First-principles data

Within r²SCAN+U, rhombohedral O12 P3 Ti2 Zn1 [R-3c, No. 167] is found to have a mean Bader atomic volume of zinc of 10.2 Å3, a mean Bader atomic volume of titanium of 7.3 Å3, a mean Bader atomic volume of phosphorus of 2.8 Å3 and a mean Bader atomic volume of oxygen of 15.3 Å3.
Within r²SCAN+rVV10, monoclinic C14H12F2MgO6 [P21/c, No. 14] is found to have a mean Bader atomic volume of magnesium of 4.6 Å3, a mean Bader atomic volume of hydrogen of 5.2 Å3, a mean Bader atomic volume of carbon of 9.8 Å3, a mean Bader atomic volume of oxygen of 15.9 Å3 and a mean Bader atomic volume of fluorine of 16.5 Å3.
Within r²SCAN, Ba2YTiO6 [Fm-3m] is found to have a mean Bader atomic volume of barium of 22.8 Å3, a mean Bader atomic volume of yttrium of 11.7 Å3, a mean Bader atomic volume of titanium of 6.7 Å3 and a mean Bader atomic volume of oxygen of 13.9 Å3.
Within r²SCAN+U, trigonal Cd1 F6 Mn1 Pb1 [P-31c, No. 163] is found to have a mean Bader atomic volume of lead of 22.7 Å3, a mean Bader atomic volume of cadmium of 14.7 Å3, a mean Bader atomic volume of manganese of 10.0 Å3 and a mean Bader atomic volume of fluorine of 16.2 Å3.